First-principles data

According to TASK on r2SCAN+rVV10 geometries, 2H-WSe2 (P63/mmc) with Cl on 6.25% of the Se sites (2.0×10²¹ cm⁻³) (bulk layered crystal, periodic array of neutral dopants, at the undoped r2SCAN+rVV10 lattice, no spin-orbit coupling) (remark: not checked against measurements) has a number of free electrons donated by each dopant atom of 1.
According to LAK on r2SCAN geometries, GaN:Cl (P63mc, [Cl] = 1.2×10²¹ cm⁻³, 2.78% of N sites) (neutral dopants arranged periodically, fixed undoped r2SCAN cell, without spin-orbit interaction) (remark: not checked against measurements) has a number of free electrons donated by each dopant atom of 2.